Computed values

According to r²SCAN, a selenium divacancy in zinc-blende ZnSe in F-43m (defect charge of +2) (remark: such values missed their lab check, which had only other elements) has a Zn 2p binding energy shift relative to defect-free bulk in the initial-state approximation (single atom 0.9 Å from the defect centre) of 0.68 eV, a Se 3d binding energy shift relative to defect-free bulk in the initial-state approximation (single atom 2.7 Å from the defect centre) of 0.48 eV, a Zn 2p binding energy shift relative to defect-free bulk in the initial-state approximation (single atom 2.8 Å from the defect centre) of 0.56 eV, a Se 3d binding energy shift relative to defect-free bulk in the initial-state approximation (single atom 2.8 Å from the defect centre) of 0.39 eV, a Zn 2p binding energy shift relative to defect-free bulk in the initial-state approximation (single atom 3.8 Å from the defect centre) of 1.08 eV and a Se 3d binding energy shift relative to defect-free bulk in the initial-state approximation (single atom 3.8 Å from the defect centre) of 0.66 eV.
According to r²SCAN, an Ag substitutional on Zn adjacent to Li at an interstitial site in wurtzite ZnO (defect charge of 0) (remark: such values missed their lab check, which had only other elements) has an initial-state Zn 2p core-level binding energy shift relative to the pristine crystal, averaged over 3 atoms at 2.9 Å from the defect center (lower value of 2 inequivalent site types at that distance) of 0.24 eV, an initial-state Zn 2p core-level binding energy shift relative to the pristine crystal for an atom 2.9 Å from the defect center (higher value of 2 inequivalent site types at that distance) of 0.28 eV, a Zn 2p binding energy shift relative to defect-free bulk in the initial-state approximation (single atom 3.9 Å from the defect centre) of 0.30 eV and a Zn 2p binding energy shift relative to defect-free bulk in the initial-state approximation (single atom 4.0 Å from the defect centre) of 0.02 eV.